r2SCAN+SOC run on Sc2AgIn (Fm-3m, #225) finished: formation energy = -0.45 eV/atom
hybrid DFT (HSE06) run on MoNb2Ru3 (P4/mmm, #123) finished: density of states within about 0.2 eV of the Fermi level = 0.973 states/eV per atom
DFT-PBEsol run on Co3CuAl4 (P4/mmm, #123) finished: elastic constant C33 = 248.6 GPa, elastic constant C44 = 139.4 GPa, Poisson's ratio (Hill average) = 0.245, longitudinal speed of sound in a polycrystal = 7.157 km/s, transverse speed of sound in a polycrystal = 4.160 km/s, elastic Debye temperature = 606.4 K
G0W0+BSE run on SnSiO4 (P-421m) finished: refractive index at 589 nm with excitons = 1.860
PET-MAD-S 1.6 (machine-learned potential) run on HfTi2Pt4As4 (I-42m, #121) finished: elastic constant C44 = 51.10 GPa, Poisson's ratio (Hill average) = 0.368, longitudinal speed of sound in a polycrystal = 4.176 km/s, transverse speed of sound in a polycrystal = 1.908 km/s, elastic Debye temperature = 236.8 K
DFT (r2SCAN) run on CuIn4AlS8 (P-42m) finished: mean electron effective mass = 0.21 m_e
hybrid DFT (HSE06) run on YInGa (P3m1, #156) (remark: doubtful: it relaxed to a cell whose proportions differ from the given one's by over 8%) finished: volume = 23.3 Å³/atom
LC-ωPBE run on ordered MoS0.5SeTe0.5 (R3m, #160) finished: calculated smallest direct gap = 4.253 eV
DFT-PBEsol run on ordered TlAl0.5Ga0.5S2 (I-42m, #121) (remark: without LO-TO splitting) finished: highest zone-center phonon frequency = 456 cm-1
DFT-PBEsol run on Mn2IrSn (F-43m, #216) (remark: not the ground state) finished: volume = 14.7 Å³/atom
DFT-PBEsol run on ZnSn4SeTe4 (I4mm) finished: formation energy = -0.26 eV/atom
revTPSS run on Al4CN2O (I-42m, #121), under 9 GPa pressure finished: calculated smallest direct gap = 2.450 eV
r2SCAN+rVV10 run on La2Au3Ga (Pmm2, #25) (remark: doubtful: it includes the strain energy of another functional's geometry) finished: formation energy = -0.90 eV/atom
DFT (r2SCAN) run on Cu3AuSn4Sb4 (P-43m, #215) finished: formation energy = 0.10 eV/atom
rev-vdW-DF2 run on CaBiBS4 (C2/m) finished: mean electron effective mass = 0.35 m_e
r2SCAN+D3(BJ) run on AsSI (C2/m, #12) finished: mean distance from the As site to its 3 nearest neighbours = 2.454 Å
hybrid DFT (HSE06) run on Cs2NaTa3O9 (P-3m1, #164) finished: formation energy = -2.50 eV/atom
PET-OMat-S (machine-learned potential) run on CaZrBi2 (R-3m, #166) finished: volume = 30.3 Å³/atom
DFT (r2SCAN) run on Cu2ZnGeTe4 (I-42m, #121), ε = +1.5% along [100], all other strain components zero finished: lowest optical phonon at the zone centre (negative if imaginary) = 56.26 cm⁻¹
SCAN+rVV10 run on Zr6PdIn (Pm-3, #200) finished: volume = 21.1 Å³/atom
PET-OMat-S (machine-learned potential) run on Hf2NbAs (P4/mmm, #123) finished: elastic constant C44 = 56.80 GPa, Poisson's ratio (Hill average) = 0.292, longitudinal speed of sound in a polycrystal = 4.321 km/s, transverse speed of sound in a polycrystal = 2.341 km/s, elastic Debye temperature = 290.8 K
DFT-PBEsol run on InSb-I, uniaxial [110] strain of +3.6% finished: energy relative to the unstrained cell = 6.769 meV/atom, uniaxial stress, positive in tension = 1.910 GPa
HSEsol run on Zn3Cd2In2S8 (F222, #22), -3.6% (001) biaxial strain, out-of-plane dimension fixed finished: calculated smallest direct gap = 2.493 eV, energy relative to the unstrained cell = 24.64 meV/atom, mean in-plane stress, positive in tension = -5.269 GPa
DFT (r2SCAN) run on LaNiZnGa (R3m, #160) finished: volume = 19.8 Å³/atom